{"compound": "atomic F adsorbed on θ-TaN(0001), with a full layer of NH in the places of the next N", "system": "coverage 1.12 per nm², reacted: HF (with H from the surface, unbound)", "method": "RPBE", "remark": "not checked against measurements; an idealized termination; other products may be lower", "reactive adsorption energy from the gas (negative if exothermic) [eV]": -3.37}
{"compound": "AlEt3 adsorbed on bare Si(100), with buckled dimers (p(2×2))", "system": "coverage 0.85 per nm², reacted: split into AlC4H10 (on Si) and C2H5 (on Si), 1 Al-C bond opened", "method": "rev-vdW-DF2//r2SCAN+rVV10", "remark": "the same calculation in r2SCAN+rVV10 missed its lab check; counts from the monomer, though the vapour can be largely dimers; other products may be lower", "reactive adsorption energy from the gas (negative if exothermic) [eV]": -3.01}